[PBEsol] Si2CGe (space group P3m1), (11-20) surface, 6.9 Å film (remark: doubtful: the gap is so narrow that the bands may be crossed or inverted): calculated Eg (direct) = 0.136 eV
[r2SCAN] L11 CuNi, (11-20) surface plane, 7.4 Å film: electron work function = 4.49 eV
[LDA] Ca2InN (space group P21/m), O on the N site (O(N)), 1 in 8 (remark: doubtful: it includes the strain energy of another functional's geometry): energy of substitution = -4.25 eV
[PBE] AlMn2Nb (space group Fm-3m), (110) surface plane, 8.5 Å film: average nearest-neighbor distance = 2.564 Å, vertical distance between the film's topmost and bottommost nuclei = 6.495 Å, min. internuclear distance = 2.541 Å
[PBE] Al6Cu2Ru (space group P-3m1), (10-10) surface plane, 7.1 Å film: surface energy σ = 1.42 J/m^2
[rVV10] N3TaW2 (space group P-6m2): density of states N(E) averaged over approximately EF ± 0.4 eV = 0.468 states/eV per atom
[WC] Mo2N5Nb2Ti (space group P3m1): density of states N(E) averaged over approximately EF ± 0.4 eV = 0.393 states/eV per atom
[HSE06] BiSbS2I2 (space group Pmc21), sheet, 2 layers: ionization energy = 6.74 eV